Sc2Ti2N3 in C2/m, interstitial B / r²SCAN / E<sub>b</sub> of one added B atom 0.07 eV / V(host + one B atom) − V(host) 2.9 Å³ / B-induced change in net cell magnetic moment (one atom added) 0.00 μ_B
monoclinic Ti<sub>5</sub>VC<sub>5</sub> in C2/m, No. 12, B interstitial defect / r²SCAN / E<sub>b</sub> of one added B atom 0.77 eV / V(host + one B atom) − V(host) 3.6 Å³ / B-induced change in net cell magnetic moment (one atom added) 0.00 μ_B
Sc6CN2 in C2/m, interstitial B / r²SCAN / E<sub>b</sub> of one added B atom 0.43 eV / V(host + one B atom) − V(host) 6.3 Å³ / B-induced change in net cell magnetic moment (one atom added) 0.00 μ_B
rhombohedral Zn<sub>2</sub>TeSe in R3m, No. 160, B interstitial defect / r²SCAN+rVV10 / E<sub>b</sub> of one added B atom -3.84 eV / V(host + one B atom) − V(host) 19.0 Å³ / B-induced change in net cell magnetic moment (one atom added) 1 μ_B
orthorhombic Hf<sub>3</sub>ZnN in Cmcm, No. 63, B interstitial defect / r²SCAN / E<sub>b</sub> of one added B atom -0.66 eV / V(host + one B atom) − V(host) 8.9 Å³ / B-induced change in net cell magnetic moment (one atom added) 0.00 μ_B
orthorhombic In<sub>2</sub>Mo<sub>3</sub>O<sub>12</sub>, B interstitial defect / r²SCAN / E<sub>b</sub> of one added B atom -0.76 eV / V(host + one B atom) − V(host) -11.3 Å³ / B-induced change in net cell magnetic moment (one atom added) 1 μ_B
monoclinic Ti<sub>4</sub>Ge<sub>3</sub>Si in P2<sub>1</sub>/m, No. 11, B interstitial defect / r²SCAN / E<sub>b</sub> of one added B atom -1.36 eV / V(host + one B atom) − V(host) 7.9 Å³ / B-induced change in net cell magnetic moment (one atom added) 0.00 μ_B
orthorhombic La<sub>3</sub>Ni<sub>2</sub>Cu<sub>3</sub> in Cmcm, No. 63, B interstitial defect / r²SCAN (remark: with the framework broken) / E<sub>b</sub> of one added B atom -0.57 eV